Computed values

When a regular O atom (as a self-trapping site) near the interface of amorphous HfO2 on amorphous In3GaZn2O8 (distance to interface 2 = 6.2 Å, in a-HfO2, Hf coordination number 2) is calculated with HSE06 hybrid DFT (remark: one site in one model; a metastable level; the glass itself may hold the carrier; this method missed its lab check), the vertical trap level E_T − E_V(a-In3GaZn2O8) for charge +1 → 0 is 2.40 eV, the energy gained by relaxing the defect in charge state 0 from the geometry of charge state +1 is 1.60 eV and the mass-weighted displacement ΔQ between charge states +1 and 0 is 5.1 amu^½ Å.